Calculated properties

MACE-MPA-0 (machine-learned potential) gives NiAgAl2 (P4/mmm) (remark: without LO-TO splitting) a top optical phonon of 305 cm-1.

DFT (LDA) gives the Ti2Pd2In(1 0 0) surface (P4/mbm) (3.7 Å thick film) a density of states within about 0.2 eV of the Fermi level of 1.599 states/eV per atom.

DFT-r2SCAN gives V substituting for Ge in Hf2Ge (I4/mcm) (1 in 8) a substitution energy of 3.34 eV.

HSE12s predicts that Sn replacing Nb in Mg2ScNbO6 (R3) (1 in every 4 substituted) has a net spin moment of the cell of 1 μB.

r²SCAN+D3(BJ)-ATM gives K4Ru2OCl10 (potassium μ-oxo-bis(pentachlororuthenate(IV))) (I4/mmm) (remark: doubtful) a calculated widest gap near the Fermi level of 1.255 eV.

DFT-HSE06 gives Hf replacing W (site 1 of 2) in TaW2MoP4 (P3m1) (1 in every 8 substituted) a substitution energy of -1.82 eV.

DFT-HSE06 predicts that P replacing Si (site 3 of 5) in Ge2Si9C (Cm) (1 in every 36 substituted) has a calculated widest gap near the Fermi level of 0.982 eV and a calculated gap between filled and empty levels of 0.000 eV.

r²SCAN+SOC predicts that the BaSrIn(1 1 0) surface (F-43m) (5.8 Å thick film) has a calculated band gap of 0.00 eV.

OFR2 gives LaAu6 (C2/c) a density of states within about 0.4 eV of the Fermi level of 0.388 states/eV per atom.

r²SCAN+SOC predicts that a neutral Al vacancy (next to 12 Al, 1 Ru and 1 Y) in YRuAl11 (P-1) (26-atom supercell, elemental reference states) (remark: doubtful: it includes the strain energy of another functional's geometry) has a defect formation energy of 0.85 eV.

rVV10 predicts that a neutral Sb-on-As antisite defect in Sb3AsTe3 (C2/m) (42-atom supercell, elemental reference states) has a defect formation energy of -0.13 eV.

r²SCAN0 predicts that BaSr3S4 (Cmmm) has a calculated widest gap near the Fermi level of 4.253 eV and a calculated gap between filled and empty levels of 4.253 eV.

PET-OMat-S (machine-learned potential) gives a neutral Pd-on-Hf antisite defect in Hf2Pt9Pd (P4/mmm) (24-atom supercell, elemental reference states) a defect formation energy of 4.41 eV.

r²SCAN+D3(BJ)-ATM gives Lu replacing Ca in half-Heusler CaAuBi (1 in every 8 substituted) a density of states within about 0.4 eV of the Fermi level of 0.217 states/eV per atom.

BLYP predicts that the BaMnPtO6(11-20) surface (P312) (5.1 Å thick film) has an ionization energy of 5.58 eV.

optB88-vdW gives a neutral Nb vacancy in NbFe2 (Fd-3m) (Fe-rich limit, 24-atom supercell) (remark: doubtful: it includes the strain energy of another functional's geometry) a defect formation energy of 2.33 eV.